Computed values

Crystal & Symmetry & Case & Functional & Remark & Franck–Condon energy E$_{FC}$ in final charge state -2, from the ground-state geometry of initial charge state -1 [eV] & Huang–Rhys S of the final charge state -2 after a vertical transition at the geometry of charge state -1 \\
\hline
monoclinic HfO$_{2}$ & P2$_{1}$/c, no. 14 & v$_{O}$, on the O site with 4 Hf neighbours at a mean 2.20 Å, net spin 1 μB at charge -1 and 2 μB at charge -2 & HSE06 & the spin is unsure; from an extrapolated curve; such values missed their lab check & 0.64 & 17 \\